DFT results

At the DFT-r2SCAN level, Ti2TaMoSi4 [Pmm2] shows an average DOS within approximately ±0.2 eV of the Fermi level of 0.402 states/eV per atom.